DFT results

## (010) ordered Cd0.25Zn0.75Te surface (Cm, monoclinic), 10.9-Å-thick slab
DFT (PBEsol) results
ionisation energy: 5.18 eV

## Sr2In (P31m)
r2SCAN+D3(BJ)-ATM results
D(E) averaged from about 0.4 eV below to about 0.4 eV above E_F: 0.850 states/eV per atom

## (001) MgPd2As surface (Pnma, orthorhombic), 8.4-Å-thick slab
HSEsol results
D(E) averaged from about 0.2 eV below to about 0.2 eV above E_F: 0.367 states/eV per atom

## (100) K2HOBr surface (P2_1/m, monoclinic), 19.0-Å-thick slab
PBE0@PBE results
ionisation energy: 6.23 eV

## PtAgO2 (P2/m), Hg substituting for Ag (site 2 of 2), 1 in 6
r2SCAN meta-GGA results
a: 6.317 Å
lattice parameter b: 3.094 Å
lattice parameter c: 6.345 Å
average nearest-neighbor distance at the 2-coordinate dopant site: 2.254 Å
relative change in volume per atom: 1.514 %

## Nb2Zn3Ga (R-3m), Zr substituting for Nb, 1 in 8
r2SCAN meta-GGA results
substitutional energy: -0.31 eV

## Ba2AgSn2 (C2/m)
OFR2 results
D(E) averaged from about 0.4 eV below to about 0.4 eV above E_F: 0.564 states/eV per atom

## Pd4Cu5 (I4/mmm, tetragonal)
EAM (force field) results
lowest ω_opt(Γ) (< 0 if imaginary): 105.4 cm⁻¹

## TaW3Se6Te2 (P3m1)
HSE06+D3(BJ) results
D(E) averaged from about 0.4 eV below to about 0.4 eV above E_F: 0.200 states/eV per atom

## RbNaO (P4/nmm), (100) surface, 10.1 Å film
PET-MAD-S 1.6 (machine-learned potential) results
surface formation energy: 0.45 J/m^2

## D019 Co3Pt (P63/mmc)
DFT (PBEsol) results
D(E) averaged from about 0.2 eV below to about 0.2 eV above E_F: 0.686 states/eV per atom
degree of spin polarisation around E_F: -49.99 %
maximum spin magnetic moment on a single atom: 1.790 Bohr magnetons

## kesterite-type copper zinc germanium sulfide, Rh on the Cu site (Rh_{Cu}) (site 1 of 2), on 1 of 10 sublattice sites
DFT-LDA results
M_tot per cell: 2 Bohr magnetons
maximum spin magnetic moment on a single atom: 1.062 Bohr magnetons

## (11-20) ordered In0.8Al0.2As0.6Sb0.4 surface (R3m, rhombohedral), 4.4-Å-thick slab
HSE06 hybrid DFT results
ionisation energy: 5.48 eV

## BSF (P2_1/m, monoclinic)
rev-vdW-DF2 results
calculated largest eigenvalue gap in the neighborhood of the Fermi level: 3.023 eV
calculated HOMO-LUMO gap: 3.023 eV

## La4YSe5 (I4/mmm, tetragonal), Cl on the Se site (Cl_{Se}) (next to 6 La), on 1 of 25 sublattice sites
HSE06 hybrid DFT results
D(E) averaged from about 0.4 eV below to about 0.4 eV above E_F: 0.432 states/eV per atom

## (11-20) SrZn2In surface (R3m, rhombohedral), 4.4-Å-thick slab
HSE06 hybrid DFT results
remark: doubtful: it includes the strain energy of another functional's geometry
surface formation energy: 0.69 J/m^2

## titanium dioxide (TiO2) (I4/m, tetragonal), N on the O site (N_{O}) (2-fold site), on 1 of 24 sublattice sites
GW (G₀W₀@r2SCAN) results
calculated largest eigenvalue gap in the neighborhood of the Fermi level: 1.910 eV
calculated HOMO-LUMO gap: 1.910 eV
experiment: undoped TiO2 (phase not stated): band gap = 3.0 eV (bulk)

## Mg3La4Ge (P4/mmm, tetragonal), Cd on the Mg site (Cd_{Mg}) (14-fold site), on 1 of 12 sublattice sites
PET-MAD-S 1.6 (machine-learned potential) results
substitutional energy: -0.52 eV

## As2S2Se, Zn on the As site (Zn_{As}) (site 2 of 2) in a sheet, on 1 of 8 sublattice sites
r2SCAN meta-GGA results
M_tot per cell: 1 Bohr magnetons
maximum spin magnetic moment on a single atom: 0.216 Bohr magnetons

## (11-20) ScZrPSe surface (R3m, rhombohedral), 5.5-Å-thick slab
HISS results
vacuum work function: 3.52 eV

## La2InGe (Amm2, orthorhombic)
DFT (PBEsol) results
volume: 28.7 Å³/atom

## Li3BaNb4O12 (Im-3, cubic), neutral Nb vacancy defect (Vac_{Nb}), calculated in a cell of 40 atoms
r2SCAN meta-GGA results
D(E) averaged from about 0.4 eV below to about 0.4 eV above E_F: 0.730 states/eV per atom

## ZrRu2Sn (P4/mmm), neutral O interstitial, 32-atom cell
r2SCAN meta-GGA results
largest host-atom relaxation distance: 0.326 Å

## TiPdGe (P6_3mc, hexagonal)
HSE06 hybrid DFT results
D(E) averaged from about 0.2 eV below to about 0.2 eV above E_F: 0.225 states/eV per atom

## Nb4Ni (Fmmm, orthorhombic)
SOGGA results
calculated band gap: 0.00 eV

## TiRhPdGa (I-4m2), In substituting for Ga, 1 in 8
HSE06 hybrid DFT results
substitutional energy: 0.76 eV

## Pd7CuAs2 (I4/mmm), (100) surface, 4.0 Å film
DFT (PBEsol) results
remark: doubtful
D(E) averaged from about 0.2 eV below to about 0.2 eV above E_F: 0.423 states/eV per atom

## iron (Fe) (Fm-3m, cubic), (001) surface plane, 10.2-Å-thick slab
vdW-DF-C09 results
D(E) averaged from about 0.2 eV below to about 0.2 eV above E_F: 1.280 states/eV per atom
degree of spin polarisation around E_F: 0.10 %
maximum spin magnetic moment on a single atom: 2.670 Bohr magnetons

## titanium digermanide (TiGe2), (0001)-oriented film, thickness ≈ 11 Å, Hf substituted for the outermost Ti
HSE06 hybrid DFT results
vacuum work function: 3.72 eV

## RhTe6Cl3 (R-3c, rhombohedral), S on the Cl site (S_{Cl}), on 1 of 12 sublattice sites
rVV10 results
remark: doubtful
M_tot per cell: 0.116 Bohr magnetons
maximum spin magnetic moment on a single atom: 0.017 Bohr magnetons

## CaPdAg (Imma, orthorhombic)
r2SCAN meta-GGA results
D(E) averaged from about 0.4 eV below to about 0.4 eV above E_F: 0.337 states/eV per atom
Hill shear modulus: 33.09 GPa
aggregate Young's modulus Y (VRH): 87.59 GPa
Hill-averaged Poisson ratio: 0.324
v_L (polycrystal): 4.260 km/s
S-wave velocity of the polycrystalline material: 2.175 km/s

## VCu8 (I4/mmm, tetragonal)
r2SCAN meta-GGA results
remark: not the ground state
heat of formation: 0.08 eV/atom